Computed values

Within DFT-r2SCAN, L12 Mg3In in Pm-3m (remark: not checked against measurements) is found to have a product ρλ of resistivity and mean free path (constant mean free path) of 9.65 ×10⁻¹⁶ Ω m².

Within LAK, β′-MgAg (r2SCAN structure) is found to have a product ρλ of resistivity and mean free path (constant mean free path) of 9.23 ×10⁻¹⁶ Ω m².

Within LAK, monoclinic Ni<sub>4</sub>B<sub>3</sub> (r2SCAN structure, axes b < a < c) is found to have a product ρλ of resistivity and mean free path (constant mean free path, from the conductivity's mean over directions) of 16.2 ×10⁻¹⁶ Ω m².

ScNiSn in Pnma (r2SCAN structure, axes b < a < c) was studied in LAK, where its product ρλ of resistivity and mean free path (constant mean free path, along a) equals 17.7 ×10⁻¹⁶ Ω m², its product ρλ of resistivity and mean free path (constant mean free path, along b) equals 13.3 ×10⁻¹⁶ Ω m², its product ρλ of resistivity and mean free path (constant mean free path, along c) equals 27.6 ×10⁻¹⁶ Ω m² and its product ρλ of resistivity and mean free path (constant mean free path, from the conductivity's mean over directions) equals 17.9 ×10⁻¹⁶ Ω m².

YB<sub>4</sub> in P4/mbm (r2SCAN structure) was studied in DFT-PBEsol, where its product ρλ of resistivity and mean free path (constant mean free path, along a) equals 41.7 ×10⁻¹⁶ Ω m², its product ρλ of resistivity and mean free path (constant mean free path, along c) equals 20.0 ×10⁻¹⁶ Ω m² and its product ρλ of resistivity and mean free path (constant mean free path, from the conductivity's mean over directions) equals 30.6 ×10⁻¹⁶ Ω m².

ScPtZn in Cmcm (r2SCAN structure, axes a < c < b) was studied in DFT-PBEsol, where its product ρλ of resistivity and mean free path (constant mean free path, along a) equals 9.86 ×10⁻¹⁶ Ω m², its product ρλ of resistivity and mean free path (constant mean free path, along b) equals 17.2 ×10⁻¹⁶ Ω m², its product ρλ of resistivity and mean free path (constant mean free path, along c) equals 14.4 ×10⁻¹⁶ Ω m² and its product ρλ of resistivity and mean free path (constant mean free path, from the conductivity's mean over directions) equals 13.1 ×10⁻¹⁶ Ω m².

LuNiGe in Pnma (r2SCAN structure, axes b < a < c) was studied in LAK, where its product ρλ of resistivity and mean free path (constant mean free path, along a) equals 19.0 ×10⁻¹⁶ Ω m², its product ρλ of resistivity and mean free path (constant mean free path, along b) equals 10.6 ×10⁻¹⁶ Ω m², its product ρλ of resistivity and mean free path (constant mean free path, along c) equals 25.9 ×10⁻¹⁶ Ω m² and its product ρλ of resistivity and mean free path (constant mean free path, from the conductivity's mean over directions) equals 16.2 ×10⁻¹⁶ Ω m².

Zr2SbP in P63/mmc (r2SCAN structure) was studied in r2SCAN + spin-orbit coupling, where its product ρλ of resistivity and mean free path (constant mean free path, along a) equals 36.1 ×10⁻¹⁶ Ω m², its product ρλ of resistivity and mean free path (constant mean free path, along c) equals 52.0 ×10⁻¹⁶ Ω m² and its product ρλ of resistivity and mean free path (constant mean free path, from the conductivity's mean over directions) equals 40.2 ×10⁻¹⁶ Ω m².